Q: What does HSEsol give for a two-dimensional structure of ordered Hf0.5Zr0.5S1.5Se0.5 (space group C2/m) (layer count 2)?
A: The calculated lowest direct band-gap energy E_dir is 1.546 eV and the hole effective mass (harmonic mean over directions) is 0.241 m0.

Q: What does DD-r2SCANH give for Sc replacing Bi in rhombohedral perovskite BiAlO3 (1/8 substitution)?
A: The calculated largest gap near EF is 4.982 eV and the calculated E_gap (HOMO-LUMO) is 4.982 eV.

Task: estimate the HSE06 result for the (100) surface of HfGe2 (space group Cmcm) (3.8 Å film).
Answer: calculated band gap 0.0 eV
In the lab, bulk HfGe2 (Cmcm) shows a band gap of 0 eV (a metal, no gap).

Q: What does PET-MAD-S 1.6 (machine-learned potential) give for Ba6Zn6Ge3SnSi2 (space group P-62m)?
A: The VRH shear modulus G is 31.95 GPa, the modulus of elasticity (Hill average) is 77.86 GPa, the frequency of the highest optical mode at Γ in the computed cell is 278.3 cm⁻¹, the alloy formation enthalpy from the P-6m2 parent compounds Ba2Zn2GeSn and Ba2Zn2GeSi is -0.528 meV/atom, the Poisson's ratio (Hill) is 0.218 and the polycrystalline longitudinal sound velocity is 4.079 km/s.

Q: What does PBEsol give for Ge replacing Al (site 5 of 6) in Al3N2P (space group Cm) (1/36 substitution) (remark: doubtful: the cell isn't fully relaxed)?
A: The energy of substitution is 2.4 eV.

Task: estimate the HSE06 result for Bi replacing Se (site 1 of 3) in Be2Zn5S4Se3 (space group R3m) (1/9 substitution).
Answer: calculated E_gap (HOMO-LUMO) 0.000 eV

Q: What does PBEsol give for O replacing P in AgCu5P (space group P4/mmm) (1/4 substitution)?
A: The density of electronic states g(E) within roughly 0.4 eV on either side of the Fermi level is 0.350 states/eV per atom.

Task: estimate the evGW@r2SCAN result for 3R-YCuO2.
Answer: calculated largest gap near EF 4.288 eV and calculated E_gap (HOMO-LUMO) 4.288 eV
As measured, YCuO2 (phase not stated) has an optical gap of 3.5 eV.

Task: estimate the MEAM (force field) result for Co3Cu5 (space group R-3m).
Answer: VRH shear modulus G 62.06 GPa, modulus of elasticity (Hill average) 167.0 GPa, C11 281.6 GPa, C12 134.9 GPa, C13 128.8 GPa and C33 275.5 GPa

Q: What does HSE06 give for the (10-10) surface of La3NiSn (space group P6_3/mmc) (19.2 Å thick film) (remark: doubtful: it includes the strain energy of another functional's geometry)?
A: The E_surf is 0.6 J m⁻².

Q: What does HSE06 give for a neutral Al-on-Ru antisite defect in LaRuPd2Al4 (space group R-3m) (32-atom supercell, referenced to the pure elements) (remark: doubtful: it includes the strain energy of another functional's geometry)?
A: The formation enthalpy is 2.2 eV.

Task: estimate the r2SCAN result for a neutral In vacancy defect in Ni5InTe (space group P4/mmm) (28-atom supercell, referenced to the pure elements).
Answer: formation enthalpy 2.6 eV

Q: What does r2SCAN give for P replacing N in FeRhCo2N (space group P2/m) (1/6 substitution)?
A: The lattice constant a is 3.759 Å, the unit-cell parameter b is 3.774 Å, the c-axis length is 3.955 Å, the mean dopant-site bond length (CN = 6) is 2.176 Å and the ΔV/V (per-atom volumes) is 3.188 %.

Q: What does PET-OMat-S (machine-learned potential) give for a neutral Ga-on-Al antisite defect (site 1 of 2) in InGa2Al3P6 (space group P-4m2) (24-atom supercell, referenced to the pure elements)?
A: The formation enthalpy is 0.4 eV.

Task: estimate the HSE06 result for RbCuH2 (space group Fd-3m).
Answer: V/N 15 Å3/atom

Task: estimate the GW (G₀W₀@r2SCAN) result for Ni replacing Ge in ZrGeO4 (space group I4_1/a) (1/4 substitution) (remark: doubtful: the run may have ended in a false, metastable or unconverged electronic or spin state).
Answer: calculated largest gap near EF 2.746 eV

Task: estimate the r2SCAN result for I replacing S in 2H-TaS2 (1/16 substitution) (remark: doubtful: it includes the strain energy of another functional's geometry).
Answer: energy of substitution 0.4 eV

Q: What does vdW-DF-cx give for ordered AuIn0.5Al1.5 (space group P-4m2)?
A: The density of electronic states g(E) within roughly 0.4 eV on either side of the Fermi level is 0.283 states/eV per atom.

Task: estimate the AM05 result for Pt replacing Rh in CaRh4P3 (space group P4/mmm) (1/16 substitution).
Answer: density of electronic states g(E) within roughly 0.4 eV on either side of the Fermi level 0.401 states/eV per atom

Q: What does HISS give for a (001) film of Fe4Al3 (about 10 Å thick ({100} on the underlying cubic axes), with Ga for the outermost Al) (remark: doubtful)?
A: The work function φ is 3.8 eV.

Q: What does HSE06 give for Cu10In5B5AsS19 (space group P1)?
A: The calculated largest gap near EF is 1.362 eV, the calculated E_gap (HOMO-LUMO) is 0.602 eV and the maximum spin magnetic moment on a single atom is 0.166 μ_B.

Q: What does r2SCAN give for P replacing O (next to 2 Mg and 4 Zn) in Mg2ZnO3 (space group I4/mmm) (1/15 substitution)?
A: The lattice constant a is 3.021 Å, the c-axis length is 13.18 Å, the mean dopant-site bond length (CN = 6) is 2.309 Å and the ΔV/V (per-atom volumes) is 6.373 %.

Task: estimate the r2SCAN result for Ga substituting for Sn in Li2Sn2Se3 (space group P-1) (1 in 10).
Answer: energy of substitution 0.6 eV

Q: What does r2SCAN+SOC give for LaRhPdP2 (space group P4/nmm)?
A: The calculated band gap is 0.0 eV.

Q: What does HSE06 give for the (11-20) surface of YCuSe2 (space group P3m1) (8.1 Å thick film)?
A: The E_surf is 0.6 J m⁻².

Q: What does r2SCAN give for Cd replacing Fe in FeSi2 (space group P4/mmm) (1/8 substitution)?
A: The density of electronic states g(E) within roughly 0.4 eV on either side of the Fermi level is 0.223 states/eV per atom, the spin polarization near EF is 31.31 %, the net spin magnetisation per cell is 6.015 μ_B and the maximum spin magnetic moment on a single atom is 1.138 μ_B.

Task: estimate the DD-RSH-CAM result for V substituting for Si in Si2N2O (space group Cmc21) (1 in 16) (remark: doubtful).
Answer: calculated largest gap near EF 5.941 eV

Task: estimate the MACE-MPA-0 (machine-learned potential) result for TiV2Mn (space group Immm).
Answer: bulk modulus K 169 GPa

Q: What does PBEsol give for the (001) surface of Pt4Cu5 (space group I4/mmm) (5.7 Å thick film)?
A: The calculated band gap is 0.0 eV.

Q: What does MACE-MPA-0 (machine-learned potential) give for O replacing N in cubic ZrN (1/16 substitution)?
A: The energy of substitution is -1.6 eV.

Q: What does PBEsol+SOC give for NdPdSb2 (space group P4/nmm)?
A: The density of electronic states g(E) within roughly 0.4 eV on either side of the Fermi level is 1.880 states/eV per atom, the maximum spin magnetic moment on a single atom is 3.021 μ_B and the largest magnitude of the atomic orbital moment μL is 2.295 μ_B.

Task: estimate the r2SCAN result for LaY2B6 (space group R-3m).
Answer: V/N 13 Å3/atom